With ωB97M-V//r2SCAN+rVV10 with a CCSD(T) cluster correction, we obtain for the reaction N-H* + Sb(NMe2)3 → N-Sb(NMe2)2* + HNMe2 (first ligand exchange) on β-Si₃N₄(0001) surface with 6.0 NH₂/nm² and 6.0 NH/nm² (surface supercell of 1.50 nm²) (remark: not checked against measurements) an E_ads of the unreacted molecule (negative = bound) of -0.73 eV, a ΔE_rxn from the separated reactants to the separated products of -0.63 eV and an E_rxn with the gaseous product still adsorbed, relative to the separated reactants of -0.12 eV.